Computed values

## Li4Ni3Ti5O16 (Cm)
r2SCAN+U+rVV10 results
remark: the magnetic order is undecided
largest site-resolved magnetic moment: 1.64 Bohr magnetons
volume magnetization μ_0M: 0.17 T
energy gain of the FM state over the most stable alternative spin configuration: -1 meV per magnetic atom

## Zn2GeSe4 (I-42m), (102) surface
r2SCAN+rVV10 results
surface formation energy: 0.59 J m⁻²

## Zn2HfO4 (P4122), neutral O vacancy
DFT-r2SCAN results
vacancy-induced change in total magnetic moment: 0.00 Bohr magnetons

## Ba3NiTa2O9 (P-3m1)
r2SCAN+U results
shear modulus: 87 GPa
Young's modulus of elasticity: 219 GPa

## Mn2O(BO3) (P21/c)
DFT-HSE06 results
E_form: -2.18 eV/atom

## Tl₂Ti₄(NO₄)(PO₄)₅ (C2)
DFT-HSE06 results
E_form: -2.27 eV/atom

## FeCo₂Sn₃ intermetallic (Cmmm)
DFT-r2SCAN results
largest site-resolved magnetic moment: 2.79 Bohr magnetons
volume magnetization μ_0M: 0.00 T
unsigned degree of spin polarisation at E_F: 0.00 %
energy gain of the FM state over the most stable alternative spin configuration: -17 meV per magnetic atom

## barium palladium bismuth antimonide (BaPd₂BiSb) (P2₁/m)
r2SCAN+rVV10 results
cell volume per atom: 25.0 Å3/atom

## calcium tin selenide (CaSnSe₂) (R3̄m)
DFT-r2SCAN results
K_0: 52 GPa

## nickel iridium silicide (Ni₃IrSi₈) (Pm3̄m), (111) slab, nonmagnetic calculation
RPBE results
surface formation energy: 0.90 J m⁻²

## copper magnesium aluminum selenide (CuMg₂AlSe₄) (I4̄2m)
DFT-r2SCAN results
shear modulus: 22 GPa
Young's modulus of elasticity: 59 GPa

## NaSCN (Pnma), (211) surface
DFT-r2SCAN results
surface formation energy: 0.19 J m⁻²

## potassium tin sulfide (K₂Sn₂S₃) (I2₁3)
a fit to the RPA's screening (on r2SCAN's bands) results
reciprocal screening length: 1.11 Å⁻¹

## delafossite SmCuO₂
DFT-r2SCAN results
volumetric mass density: 6.18 g cm⁻³
ΔE vs. competing phases: 34 meV/atom

## Ca₈Mn₈AlSi₇O₃₂ (P1)
DFT-HSE06 results
volumetric mass density: 3.47 g cm⁻³
ΔE vs. competing phases: 14 meV/atom

## PrTh (R-3m), (01-15) surface
DFT-r2SCAN results
work function φ: 3.16 eV